Calculated properties

crystal  system  theory  remark  vibrational frequency in the harmonic approximation [cm⁻¹]  harmonic LVM frequency (defect nitrogen as ¹⁵N instead of ¹⁴N) [cm⁻¹]  harmonic frequency ω with an O atom 1.38 Å away from the defect's N labeled as ¹⁸O instead of ¹⁶O [cm⁻¹]
c-In2O3  N_O-Mg_In, charge +1, C1 symmetry, local vibrational mode: the highest of 2, mainly a stretch of O-N  DFT (r2SCAN)  its lab check passed, but had no case like this  1009  990  984